Simulation summary

When InBNAs (space group R3m) (strained +3% in shear between [1-100] and [0001]) is calculated with OFR2, the computed band gap is 0.0 eV.

When L1₂-ordered Pt₃Ag (uniaxial ε_[001] = +1.6%, ε⊥ = 0) is calculated with LAK (remark: doubtful), the density of states within about 0.2 eV of the Fermi level is 0.962 states/eV per atom.